DFT results

Formula	System	Theory	Remark	Result
β-Si3N4(10-10) with surface densities of 4.5 nm⁻² for NH2 and 4.5 nm⁻² for NH	band of the N-H stretch of weakly hydrogen-bonded NH bonded to Hf and Si (one mode per cell) at the reacting site after the step N-H* + Hf(NMe2)4 → N-Hf(NMe2)3* + HNMe2, 1.3 nm² surface cell	rev-vdW-DF2	the product may have lower forms	average bond length for the stretching mode 1.024 Å
OH-functionalized Si(111) surface with one group bonded to each top-layer Si	band of the antisymmetric Si-O stretch of O bonded to two Si (one mode per cell) at the reacting site after the step O-H* + SiMe3(NMe2) → O-SiMe3* + HNMe2, 1.2 nm² surface cell	r²SCAN+rVV10	an idealized termination; the product may have lower forms	average bond length for the stretching mode 1.640 Å; k∥ (Cartesian, interatomic, along the bond) 23.9 eV/Å²